Computed values

With RPBE-D3//r²SCAN+rVV10, we obtain for WF6 adsorbed on a free monolayer of WSe2 (coverage 0.66 per nm², intact) (remark: not checked against measurements; the gap nearly closes, so it's sensitive to the cell and method) an adsorption energy (negative if bound) of -0.37 eV.

With GGA-PBEsol, we obtain for amorphous V3Si (melt-quenched) (remark: a learned potential made the glass) a typical distance from Si to the nearest Si of 2.76 Å, a typical distance from Si to the nearest V of 2.41 Å and a typical distance from V to the nearest V of 2.43 Å.

With TASK on r²SCAN geometries, we obtain for the inversion domain boundary of the type IDB* on (11-20) in SiC (P63mc) (repeated every 29 Å) (remark: not checked against measurements; a shift away from the gap comes only from the repetition) a calculated band gap narrowing of -0.022 eV, a valence band edge relative to the perfect crystal's of 0.019 eV and a conduction band edge relative to the perfect crystal's of 0.040 eV.

With GGA-PBEsol, we obtain for the Σ13(510) symmetric tilt grain boundary about the [001] axis in fcc copper (remark: the same calculation in r2SCAN missed its lab check) a grain boundary energy of 0.985 J/m².

Calculations on the displacement of H2O from [Au(H2O)4]³⁺ by C2H3N3 to form [Au(C2H3N3)(H2O)3]³⁺ in aqueous solution (ligand, in any protonation state: 1,2,4-triazole) with PBE0-D3(BJ)/SMD//B3LYP-D4 with 12 explicit outer waters (remark: the same calculation in ωB97M-V/SMD missed its lab check; the method's mean absolute error on like measurements is 2.2 log units) yield a log10 of the binding constant at 25 °C of 8.8.

With r²SCAN + Landauer transport, we obtain for the Σ59 (553)[1-10] symmetric tilt grain boundary in fcc Ir (remark: this method missed its lab check) a specific resistance of 0.557 fΩ m², a mean electron reflection probability of 51.8 % and a Landauer conductance per area of 0.9300 ×10¹⁵ S/m².

With rev-vdW-DF2//r²SCAN+rVV10, we obtain for diethyl sulfide adsorbed on methylated amorphous SiO2 with 2.8 Si-CH3/nm² and 1.4 OH/nm² (model of SiOCH) (1.45 nm² cell) (remark: not checked against measurements; one patch of a glass that a learned potential made; the slab may have a lower form) a molecular adsorption energy (negative if bound) of -0.71 eV.

With ωB97M-V/SMD//B3LYP-D4, we obtain for the aqueous cleavage of the Si-As bond of Si(OH)3-AsH2 (a cluster model of arsenic-doped silicon) by F⁻ (3 further explicit waters, etchant at 1 mol/L, associative path) (remark: this method missed its lab check) a Gibbs energy of the reactant complex relative to the separated reactants (25 °C) of 14.7 kJ/mol, a Gibbs energy of the first transition state relative to the separated reactants (Si-F forms, 25 °C) of 38.8 kJ/mol, a Gibbs energy of the first intermediate relative to the separated reactants (adduct, 25 °C) of 30.3 kJ/mol, a Gibbs energy of the second intermediate relative to the separated reactants (with the bond broken and a new group on the center, 25 °C) of -3.5 kJ/mol, a Gibbs energy of the third transition state relative to the separated reactants (H transfer, 25 °C) of 13.2 kJ/mol and a Gibbs energy of the product complex relative to the separated reactants (25 °C) of -51.3 kJ/mol.

Calculations on Ir single atom on freestanding 1H-MoS2 (monolayer) with a 21.8° tilt grain boundary of 5-7 dislocation cores and S-S bonds (at the transition state for passing through) with r²SCAN+rVV10 (remark: the spin state depends on the k-mesh; the path didn't fully converge) yield a Hirshfeld moment of Ir of 0.12 μB and a net spin moment of 3 μB.

With PBE0-D3(BJ), we obtain for the gas-phase reaction PBr2 → PBr + Br a bond dissociation enthalpy at 298 K of 267.5 kJ/mol and a reaction entropy at 298 K and 1 bar of 113 J/(mol K).

Calculations on the reaction [C4H10O3P]* + Ru(tmm)(CO)3 → [C4H10O3P]Ru(tmm)(CO)2* + CO (Ru(tmm)(CO)3 = tricarbonyl(trimethylenemethane)ruthenium) at a full inhibitor layer of butylphosphonic acid (bound by BuPO3H2 + OH* → PC4H10O3* + H2O; 1.4 per nm²) on a-WO3 with 4.1 OH/nm² (W native oxide model) (1.46 nm² cell) with r²SCAN+rVV10 (remark: not checked against measurements; a structure isn't fully relaxed; its electronic state is in doubt; may be too low, as electrons probably enter the slab's coarsely sampled conduction band; one patch of a glass that a learned potential made) yield a reaction energy (from the separated reactants to the separated products) of 1.24 eV.

With r²SCAN+rVV10, we obtain for Lu-doped polar orthorhombic ZrO2 (Pca2₁) with Lu on 6.25% of cation sites and charge-compensating vacancies on 1.56% of O sites ((001) film at 0% biaxial strain, one quasi-random Zr30Lu2O63 cell) a volume per cation site of 34.14 Å³, a mean polar displacement of the anions from their fluorite sites of 0.271 Å and a mean in-plane stress (positive if tensile) of 0.0 GPa.

With harmonic transition-state theory on optB88-vdW//rev-vdW-DF2, we obtain for the reaction Mo((CH3)3CN)2(N(CH3)2)2* → Mo((CH3)3CN)(N(CH3)2)2* + (CH3)3CN* on Si-terminated tetragonal MoSi2(112) (remark: the same calculation in rev-vdW-DF2 missed its lab check on barriers; only an estimate, as no saddle converged) a log10 of the forward rate constant in s⁻¹ (200 °C) of -6.2, a log10 of the forward rate constant in s⁻¹ (300 °C) of -2.9, a log10 of the forward rate constant in s⁻¹ (400 °C) of -0.6, a log10 of the backward rate constant in s⁻¹ (300 °C, per site at unit coverages) of -17.1 and a log10 of the reaction probability per collision from the gas (300 °C) of 0.0.

Calculations on an isolated neutral S–Sr atom pair (lowest electronic state found, relative to the separate atoms) with scalar-relativistic ωB97M-V (remark: not checked against measurements) yield an interaction energy (0.2 Å apart) of 11172.3 eV, an interaction energy (0.25 Å apart) of 6847.4 eV, an interaction energy (0.3 Å apart) of 4463.5 eV, an interaction energy (0.35 Å apart) of 3079.7 eV, an interaction energy (0.4 Å apart) of 2224.9 eV and an interaction energy (0.45 Å apart) of 1633.0 eV.

Calculations on Hf0.5Zr0.5O2:(Al,F) in the polar Pca2₁ phase, 12.5% cation-site Al and 6.25% anion-site F (stress-free, one quasi-random Hf14Zr14Al4O60F4 cell) with HSE (remark: a more distorted form of the stress-free polar phase is lower) yield a mean static permittivity (at fixed strain) of 25.3, a static permittivity along the long axis a (at fixed strain) of 19.1, a static permittivity along b (at fixed strain) of 24.9 and a static permittivity along the polar axis c (at fixed strain) of 31.9.

Calculations on the third transition state in the aqueous cleavage of the Si-O bond of SiF3-OSiH3 (a cluster model of SiO2) by water (helped by NH3) (3 further explicit waters, etchant at 1 mol/L, associative path; at this point: Si-O forms) with B3LYP-D4/C-PCM yield a Si-O distance (bond to the leaving group) of 1.681 Å, a magnitude of the imaginary frequency of 74 cm-1, a Si-O distance (forming bond) of 2.696 Å and an angle between the forming bond and the bond to the leaving group of 176 degrees.

With r²SCAN with semicore states, we obtain for an O atom (bonded to 4 Zn at 1.95 to 2.03 Å) in InGaZnO4 in a low-density amorphous state at 4.75 g/cm³ (defect-free, quenched sample 2) (remark: such values missed their lab check; a learned potential made the glass) a quadrupole coupling C_Q of ¹⁷O of 3.12 MHz.

Calculations on perovskite SrTiO3 ((001) film at -2% biaxial strain, space group I4cm, pseudocubic axes a ≤ b, single domain at 0 K and fixed strain) with r²SCAN+rVV10 with PBEsol's Born charges and ε∞ (remark: this method missed its lab check; the cell is polar, so this may be a frozen ferroelectric's response; omits the quantum motion that keeps real SrTiO3 non-polar) yield a permittivity between fields of ±1 MV/cm (normal to the film) of 63.7, a polarization induced by 1 MV/cm (normal to the film, in the stiffer sense) of 4.32 μC/cm² and an energy density stored at 1 MV/cm (normal to the film, in the stiffer sense) of 2.06 J/cm³.

Calculations on one S dopant at a first-layer W lattice site of the W(100) slab (S relaxes off the site) with rev-vdW-DF2 (remark: this method missed its lab check on pure metals; metastable, as the impurity lies over 1 eV lower away from the site) yield a substitution energy (S taken from gaseous H2S minus H2, W returned to solid W) of -2.05 eV and a segregation energy (from the like site 4.6 Å deep, negative if this site is favored) of -4.67 eV.

Calculations on w-AlN:Ga with Ga at 33.3% of cation sites (stress-free, one quasi-random Al32Ga16N48 cell, uniform polarization reversal through the layered hexagonal structure) with DFT-LDA yield a spontaneous polarization (half the charge switched along c) of 137.2 μC/cm².

With HSE06 on r²SCAN geometries, we obtain for an O atom (neighbours Ga at 1.82 Å (which has 3 O), Zn at 1.88 Å (3 O), Zn at 1.94 Å (4 O); 3.16 Å from the defect) at an O vacancy holding one H (charge 0; as H on metal; the missing O was bonded to 1 Ga and 3 Zn; nearest metals Ga at 1.8 Å, Zn at 1.9 Å, Zn at 2.4 Å, Zn at 2.7 Å and Ga at 2.9 Å) in amorphous In-Ga-Zn oxide (In:Ga:Zn = 1:3:6) (remark: a learned potential made the glass; it may ionize in a larger cell; this form is never the stable one in HSE06) a net s spin on the atom (in its PAW sphere) of 0.009 electrons and a net p spin on the atom (in its PAW sphere) of 0.068 electrons.

Calculations on chlorine transfer from adsorbed bis(cyclopentadienyl)scandium chloride to adsorbed AlH3 giving surface-bound ScCp2 and AlH3Cl on Al3Sc(111) terminated by aluminum and scandium with RPBE//rev-vdW-DF2 (remark: this method puts whole depositions too far uphill) yield a reaction energy (each species adsorbed separately) of 0.68 eV.

With r²SCAN, we obtain for the 36 Ga atoms in amorphous phase of In-Ga-Zn-O with 2:3:1 cation stoichiometry (defect-free, quenched sample 1) (remark: not checked against measurements; a learned potential made the glass) a standard deviation over atoms of the initial-state Ga 1s shift of 0.24 eV, a lowest initial-state Ga 1s binding-energy shift (relative to their mean) of -0.55 eV and a highest initial-state Ga 1s binding-energy shift (relative to their mean) of 0.42 eV.

Calculations on an S atom (in a molecule with no bond to the surface; bonded to 3 F) of intact adsorbed SF4 on amorphous Al2O3 with 7.2 OH groups/nm² (coverage 0.90 per nm²) with r²SCAN ΔSCF on r²SCAN+rVV10 geometries (remark: not checked against measurements; one small patch, and a learned potential made the glass; the surface is metastable, as it has a lower form; partly dissociated, with a bond stretched by over 18%; at best metastable, as a reacted form is lower) yield an initial-state part of the S 2p3/2 shift (relative to S bonded to 4 F in gaseous SF4) of 1.09 eV.